Calculated properties

## tetragonal CoNiSr₂O₆ in P4/mmm
DFT (PBEsol) results
total magnetic moment per atom: 0.36 μB/atom